Calculated properties

bare GaAs(110) facet, reaction H2O → OH* + H* (dissociative adsorption), cell cross-section 1.35 nm² parallel to the surface | r2SCAN+rVV10 | Bader net atomic charge on the reacting Ga atom, transition state 1.02 e | Bader net atomic charge on the reacting As atom, transition state -0.53 e | Bader net atomic charge on the reacting O atom, transition state -1.17 e | Bader net atomic charge on the reacting H atom, transition state 0.11 e
GaP (110) surface, no adsorbates, etch step HF(g) → F (on 1 Ga) + H (on 1 P) (HF splitting its H-F bond, starting over Ga and P), simulation cell with a 1.25 nm² cross-section parallel to the surface | r2SCAN+rVV10 | QTAIM charge of the reacting Ga atom in the transition state 1.09 e | QTAIM charge of the reacting P atom in the transition state -0.81 e | QTAIM charge of the reacting F atom in the transition state -0.73 e | QTAIM charge of the reacting H atom in the transition state 0.39 e
amorphous InGaZnO4 with 6.9 OH per nm², reaction OH* + MeOH → OMe* + H2O (surface group's replacement), 1.16 nm² cell | r2SCAN+rVV10 (remark: one patch of a glass that a learned potential made; charges from the smooth valence density) | Bader atomic charge on the reacting Ga centre at the saddle point 1.94 e
bare (110)-oriented In0.5Ga0.5As substrate, etch step *GaF + HF(g) → *GaF-F + H (on 1 As) (HF splitting its H-F bond; once the site has reacted with 1 HF), computational cell spanning 1.46 nm² in the surface plane | r2SCAN+rVV10 (remark: the alloy is an ordered stand-in; charges from the smooth valence density) | partial charge (Bader) on the reacting gallium at the transition state 1.28 e | partial charge (Bader) on the reacting arsenic at the transition state -0.68 e | partial charge (Bader) on the reacting fluorine at the transition state -0.75 e | partial charge (Bader) on the reacting hydrogen at the transition state 0.36 e